| Formula | System | Functional | Remark | ¹⁷O quadrupolar coupling constant C_Q [MHz] |
|---|---|---|---|---|
| low-density amorphous InGaZnO<sub>4</sub> (5.53 g/cm³) | O atom (bonded to 1 In, 1 Ga and 1 Zn at 1.82 to 2.15 Å), quenched, defect-free, sample ID 4 | HSE06 on r²SCAN geometries | such values missed their lab check; a learned potential made the glass | 6.08 |